Computed values

optB88-vdW gives Ta3W2Mo intermetallic (Cmm2, no. 35) a density of states within about 0.2 eV of the Fermi energy of 0.721 states/eV per atom.
N12 predicts that Sr2Zn2In2Cd3Ga (C2, no. 5) has a density of states within about 0.2 eV of the Fermi energy of 0.439 states/eV per atom.